DFT results

At the PBEsol on r2SCAN geometries level, a recoiling Te atom in Sb2Te3 (tetradymite structure, recoil atom with 6 Sb bonds, 140-atom supercell at 0 K, r2SCAN+rVV10 equilibrium lattice, kicked along [0.61 -1 0.39 -0.08], 37° off the nearest bond, line of flight 1.6 Å from the Te atom 4.0 Å ahead, one trajectory, recoil energy 20.6 eV) (remark: not checked against measurements) shows a maximum potential energy along the trajectory relative to the perfect crystal of 13.68 eV. According to PBEsol on r2SCAN geometries, a recoiling N atom in BN (F-43m) (bonded to 4 B, 184-atom cell at 0 K, kicked along [0.32 -0.48 1], 26° from pointing at a bonded neighbour, on a line that passes 0.6 Å from the N atom 4.4 Å ahead, one trajectory after a recoil of 56.3 eV) (remark: not checked against measurements) has a maximum potential energy along the trajectory relative to the perfect crystal of 44.36 eV. According to r2SCAN molecular dynamics, a recoiling As atom in AlAs (F-43m) (bonded to 4 Al, 144-atom cell at 0 K, kicked along [0.75 0.4 1], 54° from pointing at a bonded neighbour, on a line that passes 1.4 Å from the As atom 3.8 Å ahead, one trajectory after a recoil of 17.2 eV) has a potential energy increase ΔU with respect to the ideal lattice after 60.27 fs of 9.94 eV, a potential energy increase ΔU with respect to the ideal lattice after 92.13 fs of 11.30 eV, a potential energy increase ΔU with respect to the ideal lattice after 134.41 fs of 13.86 eV, a potential energy increase ΔU with respect to the ideal lattice after 201.93 fs of 12.80 eV, a potential energy increase ΔU with respect to the ideal lattice after 304.2 fs of 12.44 eV and a potential energy increase ΔU with respect to the ideal lattice after 450.29 fs of 11.86 eV. According to RPBE on r2SCAN geometries, a recoiling N atom in Si2N2O (Si2N2O-type structure (a > b > c), 3 Si neighbours, 200 atoms, 0 K, knock-on launched ≈3° from one of its bond directions, towards that neighbour, 3° off the nearest bonded-neighbour direction, 167° to the c axis, 0.1 Å impact parameter with the Si atom 1.7 Å ahead, single 74 eV recoil) (remark: not checked against measurements) has a maximum potential energy along the trajectory relative to the perfect crystal of 51.80 eV. At the DFT-r2SCAN level, a recoiling Se atom in WSe2 (2H phase, CN = 3 (W), 150-atom supercell, T = 0 K, r2SCAN+rVV10 lattice parameters, v₀ ∥ [-0.11 -0.89 1 -0.55], 104° from a bond axis, miss distance 1.2 Å to the Se atom 4.9 Å ahead, single MD trajectory, 11.9 eV PKA) (remark: not checked against measurements; may be off, as a trajectory didn't conserve energy well) shows a maximum potential energy along the trajectory relative to the perfect crystal of 10.03 eV. According to r2SCAN molecular dynamics, a recoiling P atom in InP (F-43m) (primary knock-on atom with 4 bonds to In, given 17.2 eV of kinetic energy roughly 3° from [110], 33° from head-on with a bonded neighbor, aimed 0.2 Å wide of the P atom 4.2 Å ahead, one 144-atom simulation at 0 K) has a potential energy increase ΔU with respect to the ideal lattice after 4.38 fs of 1.13 eV, a potential energy increase ΔU with respect to the ideal lattice after 5.5 fs of 1.83 eV, a potential energy increase ΔU with respect to the ideal lattice after 7.84 fs of 3.78 eV, a potential energy increase ΔU with respect to the ideal lattice after 11.73 fs of 7.07 eV, a potential energy increase ΔU with respect to the ideal lattice after 17.72 fs of 5.85 eV and a potential energy increase ΔU with respect to the ideal lattice after 26.26 fs of 4.64 eV. At the HSE06 on r2SCAN geometries level, a recoiling O atom in SiO2 (α-quartz structure, PKA coordinated by 2 Si, 180-atom supercell, T = 0 K, recoil directed toward a bonded neighbor ~3° off that bond axis, 3° from the direction to a bonded atom and 71° from the c axis, impact parameter 0.1 Å to the Si atom 1.6 Å ahead, single trajectory at a PKA energy of 51.4 eV) (remark: not checked against measurements; the pseudopotentials are a few % off in the closest collision) shows a maximum potential energy along the trajectory relative to the perfect crystal of 39.81 eV. At the DFT-r2SCAN level, a recoiling Ga atom in GaP (F-43m) (one 13.1 eV recoil event along [0.27 -0.77 1] in a 144-atom cell at 0 K, 4-fold coordinated by P, launched 48° from the vector to a bonded neighbour, initial line of flight passing 0.9 Å from the Ga atom 3.8 Å ahead) (remark: not checked against measurements) shows a maximum potential energy along the trajectory relative to the perfect crystal of 10.13 eV. According to RPBE on r2SCAN geometries, a recoiling Al atom in AlSb (F-43m) (one 9.95 eV recoil event along [-1 1 0.2] in a 144-atom cell at 0 K, 4-fold coordinated by Sb, launched 43° from the vector to a bonded neighbour, initial line of flight passing 0.6 Å from the Al atom 4.3 Å ahead) (remark: not checked against measurements) has a maximum potential energy along the trajectory relative to the perfect crystal of 7.20 eV. According to DFT-r2SCAN, a recoiling In atom in ordered In0.5Ga0.5As (single 18.8 eV PKA trajectory in CuAu-ordered zinc blende, 144-atom cell, T = 0 K, struck atom bonded to 4 As, kicked about 3° off [100] and 56° from the nearest bond, line passing 1.9 Å from the As atom 4.5 Å ahead) (remark: not checked against measurements) has a maximum potential energy along the trajectory relative to the perfect crystal of 14.28 eV. At the r2SCAN molecular dynamics level, a recoiling Ga atom in GaSb (F-43m) (bonded to 4 Sb, 144-atom cell at 0 K, kicked along [0.34 0.92 -1], 49° from pointing at a bonded neighbour, on a line that passes 1.1 Å from the Ga atom 4.2 Å ahead, one trajectory after a recoil of 6.91 eV) shows a potential energy increase ΔU with respect to the ideal lattice after 655.11 fs of 5.39 eV. At the HSE06 on r2SCAN geometries level, a recoiling O atom in InGaZnO4 (layered, Ga/Zn-ordered structure, axes b < a < c, bonded to 2 Ga and 2 Zn, 182-atom cell at 0 K, kicked along [0.39 -1 -0.17], 62° from pointing at a bonded neighbour, on a line that passes 0.5 Å from the O atom 4.2 Å ahead, one trajectory after a recoil of 14.3 eV) (remark: not checked against measurements; may be off, as a trajectory didn't conserve energy well; may depend on the k-points and the cell's size) shows a maximum potential energy along the trajectory relative to the perfect crystal of 11.82 eV. At the r2SCAN molecular dynamics level, a recoiling N atom in Si3N4 (β-Si3N4-type, C3-axis site, 3 Si neighbours, 182-atom cell, 0 K, knock-on aimed about 3° off one bond, toward its partner, 3° from the nearest bonded-neighbour direction, 87° to the c axis, miss distance 0.1 Å to the Si atom 1.7 Å ahead, single run at 51.4 eV recoil energy) shows a potential energy increase ΔU with respect to the ideal lattice after 2.54 fs of 19.00 eV, a potential energy increase ΔU with respect to the ideal lattice after 3.43 fs of 34.32 eV, a potential energy increase ΔU with respect to the ideal lattice after 5.1 fs of 22.46 eV, a potential energy increase ΔU with respect to the ideal lattice after 7.76 fs of 5.84 eV, a potential energy increase ΔU with respect to the ideal lattice after 11.38 fs of 6.74 eV and a potential energy increase ΔU with respect to the ideal lattice after 17.53 fs of 12.55 eV. According to RPBE on r2SCAN geometries, a recoiling Al atom in AlF3 (α-AlF3, coordination 6 (F), 176-atom cell at 0 K, knock-on direction ≈3° from [0001] and 52° from the nearest bonded neighbour, miss distance 1.4 Å to the F atom 1.1 Å ahead, single run with 9.09 eV recoil energy) (remark: not checked against measurements) has a maximum potential energy along the trajectory relative to the perfect crystal of 6.63 eV. At the DFT-r2SCAN level, a recoiling C atom in SiC (P63mc) (4H stacking, struck atom on one of the non-equivalent sites with 4 Si first neighbours, 0 K cell of 192 atoms, knock-on direction [0.45 0.55 -1 0.12], tilted 26° from the vector to a bonded neighbour, C atom 3.0 Å ahead along the recoil line and 0.8 Å off it, individual trajectory with 51.4 eV initial kinetic energy) (remark: not checked against measurements) shows a maximum potential energy along the trajectory relative to the perfect crystal of 41.66 eV.